{"formula": "MgSnBi₂", "sg": "R3m", "xc": "PBE", "formation energy per atom [eV per atom]": 0.01}
{"formula": "Zn6S2Se3Te", "sg": "Cm", "xc": "PET-OMat-S (machine-learned potential)", "formation energy per atom [eV per atom]": -0.69}
{"formula": "In₄SbAs₂P", "sg": "P4̄2m", "xc": "PBEsol", "formation energy per atom [eV per atom]": -0.14}
{"formula": "MgZn5Se3Te3", "sg": "P3m1", "xc": "PET-OMat-S (machine-learned potential)", "formation energy per atom [eV per atom]": -0.65}
{"formula": "BiGe₂GaSe₅", "sg": "P3m1", "xc": "r²SCAN", "remark": "doubtful: it includes the strain energy of another functional's geometry", "formation energy per atom [eV per atom]": -0.29}
{"formula": "Ga₂O₃", "sg": "P3̄m1", "expt.": "Ga2O3 (C2/m): formation enthalpy -256 kcal/mol, or -2.22 eV/atom", "xc": "PBE", "formation energy per atom [eV per atom]": -1.69}
{"formula": "B₆N₅P", "sg": "R32", "xc": "rev-vdW-DF2", "formation energy per atom [eV per atom]": -0.88}
{"formula": "Mo3Ni", "sg": "Pm-3m", "xc": "PET-OMat-S (machine-learned potential)", "formation energy per atom [eV per atom]": 0.11}
{"formula": "ZrTiN₂", "sg": "P4/mmm", "xc": "PET-MAD-S 1.6 (machine-learned potential)", "formation energy per atom [eV per atom]": -1.91}
{"formula": "In₃AlB₂P₆", "sg": "Cm", "xc": "r²SCAN", "remark": "doubtful: it includes the strain energy of another functional's geometry", "formation energy per atom [eV per atom]": -0.13}
{"formula": "AgAuSb", "sg": "P4/nmm", "xc": "PBE", "remark": "doubtful: it includes the strain energy of another functional's geometry", "formation energy per atom [eV per atom]": 0.12}
{"formula": "WSMoO9", "sg": "P2/m", "xc": "PBEsol", "formation energy per atom [eV per atom]": -1.45}